First-principles data

PBEsol on rescaled r2SCAN geometries run on ruthenium silicide (RuSi) (Pm-3m, #221), bound I–vacancy pair, with the vacancy on the Ru site,, I next to 8 Si and 6 Ru (remark: not checked against measurements; the small cell strains the interstitial, raising its energy) finished: interstitial I–vacancy binding energy without zero-point correction (positive = attractive) = 5.32 eV, zero-point-corrected vacancy binding energy E_bind of interstitial I (ZPE from r2SCAN, positive when binding is favorable) = 5.33 eV
PBEsol on rescaled r2SCAN geometries run on OsAl (Pm-3m), I trapped at a vacancy of Al, I next to 8 Os and 6 Al (remark: not checked against measurements; the lowest interstitial has a host atom off its site, which may take a high barrier to reach; the small cell strains the interstitial, raising its energy; the lone vacancy reconstructs, with one Os atom moved from its own site to a site of Al) finished: interstitial I–vacancy binding energy without zero-point correction (positive = attractive) = 8.67 eV, zero-point-corrected vacancy binding energy E_bind of interstitial I (ZPE from r2SCAN, positive when binding is favorable) = 8.67 eV
r2SCAN+rVV10 on rescaled r2SCAN geometries run on hafnium nitride (HfN) (Fm-3m, #225), bound I–vacancy pair, with the vacancy on the Hf site,, I next to 6 N and 12 Hf (remark: not checked against measurements; the lowest interstitial has a host atom off its site, which may take a high barrier to reach; the small cell strains the interstitial, raising its energy) finished: interstitial I–vacancy binding energy without zero-point correction (positive = attractive) = 7.23 eV, zero-point-corrected vacancy binding energy E_bind of interstitial I (ZPE from r2SCAN, positive when binding is favorable) = 7.24 eV